Simulation summary

Crystal; Symmetry; System; Theory; Remark; Result
RbKSb2S4(100); #5; 15.2-Å-thick slab; TASK; -; E_vac − E_VBM 4.66 eV
Y2ZrPd9; #123; neutral H interstitial defect (H_i), pure-element reservoirs, 24-atom supercell; DFT (r2SCAN); -; defect formation enthalpy ΔH_f -0.17 eV
CsNaPH; P3m1; (11-20) surface, 10.2 Å film; optB86b-vdW; doubtful: it includes the strain energy of another functional's geometry; specific surface energy 0.41 J m⁻²
Zr2Co; #140; Sc dopant on a Zr site (Sc_Zr), 1-in-16 replacement; DFT-PBEsol; -; density of states within about 0.4 eV of the Fermi energy 1.162 states/eV per atom
Rb2InBiBr4Cl2; P1; -; DFT-PBEsol; -; "directionally averaged hole effective mass (harmonic mean) 0.192 mₑ; mixing enthalpy with respect to R3 Rb2InBiCl6 and R3 Rb2InBiBr6 0.788 meV/atom"
Ca4H2F2Br3Cl; #42; -; HSE06+D3(BJ); -; bulk modulus B 36 GPa
Na2ScCrSe4; #10; As dopant on a Se site (As_Se) (next to 1 Cr, 3 Na and 2 Sc), 1-in-16 replacement; DFT (r2SCAN); -; "lattice parameter a 6.651 angstrom; b lattice parameter 3.811 angstrom; unit-cell edge length c 7.243 angstrom; avg. dopant–NN distance (6 neighbors) 2.815 angstrom; ΔV/V (per-atom volumes) 0.122 %"
ordered Ta0.875Nb0.125C; #10; neutral missing C atom (V_C) (site 3 of 4), pure-element reservoirs, 32-atom supercell; WC; doubtful: it includes the strain energy of another functional's geometry; defect formation enthalpy ΔH_f 0.79 eV
SrRuOsO6; P312; (11-20) surface, 10.5 Å film; hybrid DFT (HSE06); doubtful; calculated VBM–CBM gap 1.51 eV
ZrTi3Ni4Ge4; #215; -; hybrid DFT (HSE06); -; calculated VBM–CBM gap 0.84 eV
AgBO2; C2/c; -; HSE03; -; calculated VBM–CBM gap 2.98 eV
ScRh3; Pm-3m; (311) surface, 3.5 Å film; DFT (LDA); doubtful: it includes the strain energy of another functional's geometry; specific surface energy 2.80 J m⁻²